| crystal | symmetry | system | functional | remark | isotropic ³¹P hyperfine coupling constant [MHz] | ³¹P anisotropic hyperfine coupling constant b (A∥ = a + 2b) [MHz] |
|---|---|---|---|---|---|---|
| zinc-blende GaP | F-43m | Si on Ga's site next to a vacancy of Ga, charge -1, spin 1/2, about C1 symmetry, nucleus: P with 4 Ga at 2.36 to 2.40 Å, 3.84 Å from the atom with the most spin | PBEsol on HSE06 geometries | the isotropic part lacks core polarization; in a test radical the isotropic part was over 25% off the all-electron value | 37.3 | 17.5 |